Calculated properties

formula, symmetry, case, method, remark, result
Al₄GaPAs₄, Imm2, -, r2SCAN+D3(BJ), doubtful: it includes the strain energy of another functional's geometry, formation energy from the elements -0.58 eV atom⁻¹
ZnSnMg₂O₄, P2/m, -, SCAN, -, electron effective mass m* 0.48 m_0
CTe₁₄, R3̄m, -, DFT-LDA, -, hole effective mass (harmonic mean over directions) 0.953 m_0
Ga₁₀NiLa₂, I4/mmm, -, DFT (PBE), -, magnetic moment 0.00 Bohr magnetons per atom
Fe₅Hf, F4̄3m, -, DFT (PBEsol), -, lowest optical-branch frequency at the BZ center (negative for an imaginary mode) 166.5 cm⁻¹
Cd₂PbS₃, P3m1, -, DFT-LDA, doubtful: it includes the strain energy of another functional's geometry, formation energy from the elements -0.52 eV atom⁻¹
ZrSeS, P-3m1, -, HSE06+D3(BJ), -, computed smallest direct gap 1.494 eV
In₂NAs, R3m, keeping the In₂NSb lattice, DFT (PBEsol), doubtful, average band velocity magnitude at EF 4.070 10⁵ m/s